First-principles data

compound; space group; system; functional; remark; largest local spin magnetic moment μ_spin [Bohr magnetons]
(010)-oriented Mn2ScYCSi2 surface; No. 8; film thickness 3.7 Å; PBEsol; doubtful: this method may have relaxed the cell to another structure than the given one; 1.617
PtCoF6; No. 163; -; PBEsol; -; 2.580